Computed values

According to r2SCAN on r2SCAN+rVV10 geometries, amorphous SiO2 with a surface OH density of 4.1 nm⁻² (remark: one small patch, and a learned potential made the glass; the surface is metastable, as it has a lower form) has an electronic contribution to the out-of-plane dielectric constant at a thin slab's midplane of 2.3.
According to r2SCAN on r2SCAN+rVV10 geometries, the hydroxylated (-111) face of monoclinic-phase HfO2 bearing 2.3 terminal and 2.3 bridging OH groups per square nanometer has an electronic contribution to the out-of-plane dielectric constant at a thin slab's midplane of 4.4.